First-principles data

Crystal  Symmetry  System  Functional  Remark  Result
SiHCl3/Si0.5Ge0.5(100)-p(2×2), bare surface, buckled dimers  -  adsorbed without dissociation, 0.82/nm²  RPBE-D3//r2SCAN+rVV10  the same calculation in r2SCAN+rVV10 missed its lab check; one random arrangement of the alloy; at best metastable, as a reacted form is lower in r2SCAN+rVV10  adsorption energy, negative when adsorption is favourable -0.35 eV
3C-SiC  -  Mo_{C}  G0W0 from r2SCAN + r2SCAN relaxation energies  less sure for a partly filled d or f shell; not converged with the cell's size; not checked against measurements  (2+/+) level relative to the valence band maximum 1.31 eV
reaction CH2C(C)CH* → CH2CC* + CH* on Al-terminated RuAl(100) precovered with 1.9 tmm per nm²  -  1.07 nm² cell, tmm: trimethylenemethane  harmonic transition-state theory on optB88-vdW//rev-vdW-DF2  the same calculation in rev-vdW-DF2 missed its lab check on clean surfaces' barriers; the barrier may be far too high, as the path may not begin at the reactant's lowest pose  log10(kf/s⁻¹) at 200 °C -1.5; log10(kf/s⁻¹) at 300 °C 1.2; log10(kf/s⁻¹) at 400 °C 3.0; log10 of the reverse rate coefficient in s⁻¹ per surface site at 300 °C, for unit coverages of the reacting species 0.9
gaseous AlH3(C2H4)  -  name: (ethylene)trihydridoaluminium  binary-encounter-Bethe (BEB) theory on Hartree-Fock orbitals with an ωB97M-V threshold  not checked against measurements  total cross section for ionization by electron impact at 12 eV 0.610 Å²; total cross section for ionization by electron impact at 15 eV 1.97 Å²; total cross section for ionization by electron impact at 20 eV 4.34 Å²; total cross section for ionization by electron impact at 30 eV 7.43 Å²; total cross section for ionization by electron impact at 50 eV 9.50 Å²; total cross section for ionization by electron impact at 70 eV 9.65 Å²
tetragonal (P42/nmc) ZrO2 with Gd on 6.25% of the cation sites and compensating vacancies on 1.56% of the O sites  -  clamped to the polar phase's (111) plane at +1% biaxial strain, in its own lowest orientation, one quasi-random Zr30Gd2O63 cell  PBEsol  not checked against measurements  shortest lattice parameter of the pseudocubic cell 5.105 Å; median of the three pseudocubic lattice parameters 5.115 Å; longest edge of the pseudocubic cell 5.206 Å
reaction Ti(CH3C(CH3)O)* → Ti* + CH3C(CH3)O* on N/Ti-terminated TiN(100)  -  -  rev-vdW-DF2  -  transition-state Ti–O bond length for the bond being broken 3.25 Å; magnitude of the imaginary frequency at the transition state in the rigid-slab approximation 79 cm-1; net Bader charge of the adsorbate at the transition state 0.49 e; ZPE(TS) − ZPE(reactant state) -0.04 eV
Si2CN4  No. 41  P_{C}  DD-RSH-CAM  this charge state isn't settled  nearest-neighbor P-N distance (charge state +1) 1.48 Å; P dopant offset from the lattice site at q = +1 0.62 Å; nearest-neighbor P-N distance (charge state 0) 1.51 Å; P dopant offset from the lattice site at q = 0 0.52 Å; nearest-neighbor P-N distance (charge state -1) 1.56 Å; P dopant offset from the lattice site at q = -1 0.67 Å
the aqueous cleavage of the Ge-Ge bond of Ge(GeH3)3-GeH3 (a cluster model of germanium) by HF2⁻  -  3 further explicit waters, etchant at 1 mol/L, direct path with no adduct  ωB97M-V/C-PCM//B3LYP-D4  this method missed its lab check; the change with temperature is unreliable; ωB97M-V's barriers for Ge and SiGe are far above those from measured etch rates  log10 of the reaction rate per bond in 1/s from the Eyring equation at 80 °C with 1 M etchant -15.5
Be  No. 194  γ-line for a rigid shift of 1/3[2-1-10] on the (0001) plane  LDA on r2SCAN geometries  not checked against measurements  unstable stacking energy, atoms relaxed laterally as well as along the fault normal 856 mJ/m²
an isolated pair of neutral O and Bi atoms  -  lowest electronic state found, relative to the separate atoms  scalar-relativistic ωB97M-V  not checked against measurements  interatomic potential energy U(r) at r = 0.5 Å 1065.9 eV; interatomic potential energy U(r) at r = 0.6 Å 598.2 eV; interatomic potential energy U(r) at r = 0.7 Å 350.9 eV; interatomic potential energy U(r) at r = 0.8 Å 213.5 eV
rutile TiO2 supercell (8 formula units) with 1 Si substituting for Ti  -  fully strained epitaxial (101) film on SnO2, P1 phase, ideal rutile axes  PBEsol on r2SCAN+rVV10 geometries  not checked against measurements  mean Z*aa(O) -2.44 e; mean Born charge of oxygen in the b direction -2.42 e; avg. O Born effective charge (BEC, cc component) -3.43 e
IrSi  No. 62  N bound to the Si vacancy, N next to 4 Ir, host Ir displaced off the lattice sites, including the vacancy's formation, N taken from N2 gas, removed Si referred to the pure element  RPBE on rescaled r2SCAN geometries  not checked against measurements  energy of solution ΔE_sol (ZPE not included) 4.41 eV; solution energy including r2SCAN zero-point energy 4.44 eV
bare Ru(0001)  -  band of the Ru-O stretch of O bonded to Mo and Ru (the lower in wavenumber of 2 such; one mode per cell) at the reacting site after the step MoO2Cl2 → MoO2Cl* + Cl*, 1.0 nm² cell  PBEsol  the product may have lower forms  average interatomic distance in the bonds that stretch 2.057 Å
am-SiO2 with a surface OH concentration of 4.1 per nm²  -  C atom (in a molecule with no bond to the surface; bonded to 2 H, O and C; C-O 1.43 Å, C-C 1.51 Å; one of 2 alike) of intact adsorbed (3-aminopropyl)triethoxysilane, surface coverage 0.69 nm⁻²  r2SCAN+rVV10  one small patch, and a learned potential made the glass; the surface is metastable, as it has a lower form  bonded C–H distance 1.10 Å; z − z(top heavy atom of the adsorbate-free surface) 2.9 Å
AbA CaC AcA CbC BcB polytype of 5-layer MoS2  -  stacking listed bottom to top, anions in uppercase  rev-vdW-DF2 with spin-orbit coupling  not checked against measurements  avg. ESP at layer 2 atoms minus avg. ESP at layer 1 atoms (bottom-up numbering) 69.8 mV; avg. ESP at layer 3 atoms minus avg. ESP at layer 2 atoms (bottom-up numbering) 0.1 mV; avg. ESP at layer 4 atoms minus avg. ESP at layer 3 atoms (bottom-up numbering) -61.9 mV; avg. ESP at layer 5 atoms minus avg. ESP at layer 4 atoms (bottom-up numbering) -10.2 mV
gas-phase reaction SiH2Me2 + HF → SiHMe2F + H2  -  -  transition-state theory on PBE0-D3(BJ)  not checked against measurements; the barrier from the reactants' complex may be much higher  log10(k′/s⁻¹), with k′ the pseudo-first-order rate constant at 100 Pa co-reactant and 200 °C -9.0; log10(k′/s⁻¹), with k′ the pseudo-first-order rate constant at 100 Pa co-reactant and 300 °C -6.8; log10(k′/s⁻¹), with k′ the pseudo-first-order rate constant at 100 Pa co-reactant and 400 °C -5.3
interstitial O in amorphous In-Ga-Zn oxide (In:Ga:Zn = 1:1:4)  -  at a site where it rests at charge 0 as a peroxide ion, with O bonded to Zn at 1.94 Å, Zn at 2.02 Å, Zn at 2.26 Å, and O bonded to In at 2.11 Å, In at 2.19 Å  DD-PBE0  a learned potential made the glass; not checked against measurements, and a related check on crystals missed; a single hole may be bound too weakly; one site in one model  (0/−) level's depth below the conduction band minimum 0.22 eV; (−/2−) level's depth below the conduction band minimum 2.05 eV; (0/−) level relative to the valence band maximum 3.04 eV; (−/2−) level relative to the valence band maximum 1.21 eV
amorphous organosilicate dielectric (SiCOH) averaging 0.67 methyl groups per silicon atom (simulated as Si27C18O45H54)  -  one Xe atom, in the limiting constriction of one cell, whose centre lies 1.86 Å from the nearest atom of the undistorted network, shortest contact 3.00 Å for Xe···H  transition-state theory on r2SCAN+rVV10  not checked against measurements; the glass is a bond-switching model; one of the path's saddles is unconfirmed, so the barrier may be too low; a lower path may be missing; uncertain by an order of magnitude or more; a real film may be far more permeable  log10 of that cell's dilute-gas permeability in mol/(m s Pa) at 25 °C -22.1; log10 of that cell's dilute-gas permeability in mol/(m s Pa) at 200 °C -19.0; log10 of that cell's dilute-gas permeability in mol/(m s Pa) at 400 °C -17.4
Cl⁻ + InF2⁺ ion-pair channel of gas-phase InF2Cl under electron impact  -  -  r2SCAN-D4//ωB97X-D3(BJ)  not checked against measurements  minimum energy thermochemically required for the reaction at 0 K 9.05 eV
Ge-Ge bond breaking by HF in aqueous germanium etching (cluster model GeF3-GeH3)  -  1 M etchant, 3 more waters treated explicitly, associative channel  LC-ωPBE-D3(BJ)/SMD//B3LYP-D4  this method missed its lab check  relative Gibbs energy of the pre-reactive complex (25 °C, separated reactants as zero) 31.5 kJ mol⁻¹; relative Gibbs energy of the intermediate adduct (25 °C, separated reactants taken as zero) 20.5 kJ mol⁻¹; Gibbs energy of the second transition state relative to the separated reactants (Ge-O forms, Ge-Ge breaks and H transfer, 25 °C) 188.3 kJ/mol; ΔG of the product complex vs. separated reactants (25 °C) 20.2 kJ mol⁻¹
HfO2  No. 29  Si_{Hf}–O_{i}, ground-state structure at each charge state q  r²SCAN  not checked against measurements  (0/2−) level relative to the valence band maximum 1.42 eV; pressure coefficient of the (0/-2) transition level relative to the valence band maximum 12 meV/GPa; linear pressure coefficient of E_CBM − ε(0/-2) -1 meV/GPa
adlayer of acac on Ir(211)  -  1.09 nm² cell, acac: acetylacetonate  RPBE//rev-vdW-DF2  not checked against measurements; a forced packing, past saturation  average formation energy ΔE_form per adsorbed species at 4.6 adsorbates/nm², with gaseous CH4, H2O and H2 as references 7.40 eV
protolytic elimination of HF from TiF4 + H2O2 to form Ti(OOH)F3 in the gas phase  -  -  ωB97M-V//ωB97X-D3(BJ)  this method missed its lab check on transition metals' reaction enthalpies  molar reaction enthalpy ΔrH at T = 298 K 23.2 kJ mol⁻¹; Gibbs free energy change for the reaction at 100 °C and 1 bar 24.9 kJ mol⁻¹; Gibbs free energy change for the reaction at 200 °C and 1 bar 25.2 kJ mol⁻¹; Gibbs free energy change for the reaction at 300 °C and 1 bar 25.3 kJ mol⁻¹; Gibbs free energy change for the reaction at 400 °C and 1 bar 25.3 kJ mol⁻¹
gas-phase reaction CH3CH2OH + Si(O)(OSiH3)2 → Si(OH)(OSiH3)2(OCH2CH3)  -  second reactant: a molecular model of a silanone, which is an Si=O; surface modeled: silica  PBE0-D3(BJ)//ωB97X-D3(BJ)  not checked against measurements  molar reaction enthalpy ΔrH at T = 298 K -304.3 kJ mol⁻¹